At the r²SCAN+U level, CaCuO2 [C2] shows a shear modulus of 28 GPa and a Young's modulus of 76 GPa.

According to r2SCAN meta-GGA, Pd5Sc4Sr [#123] has a shear modulus of 36 GPa and a Young's modulus of 96 GPa.

According to r2SCAN meta-GGA, MgAu [I41/amd] has a shear modulus of 36 GPa and a Young's modulus of 96 GPa.

According to r²SCAN+rVV10, F5TeTl [#62] has a shear modulus of 10 GPa and a Young's modulus of 27 GPa.

According to r2SCAN meta-GGA, MoNi3Ti4 [#65] has a shear modulus of 45.5 GPa and a Young's modulus of 125 GPa.

At the r2SCAN meta-GGA level, Co3Pd [#194] shows a shear modulus of 79 GPa and a Young's modulus of 210 GPa.

At the r²SCAN+rVV10 level, CdTe2Zn [#122] shows a shear modulus of 19 GPa and a Young's modulus of 49 GPa.

According to r²SCAN+rVV10, I2PtSr2 [#164] has a shear modulus of 9 GPa and a Young's modulus of 24 GPa.

According to r2SCAN meta-GGA, Ba2IrMgO6 [#166] has a shear modulus of 57 GPa and a Young's modulus of 148 GPa.

According to DFT (PBEsol), H3Mo2Re2 [#55] has a shear modulus of 203 GPa and a Young's modulus of 504 GPa.

According to r²SCAN+rVV10, wurtzite-derived GeMgN2 has a shear modulus of 91 GPa and a Young's modulus of 231 GPa.

According to r²SCAN+U, Ni2O4Si [#186] has a shear modulus of 91 GPa and a Young's modulus of 235 GPa. In experiments on Ni2O4Si (olivine, Pnma), the shear modulus is 80.7 GPa (single crystal, 298 K, Hill average of single-crystal constants, Brillouin scattering).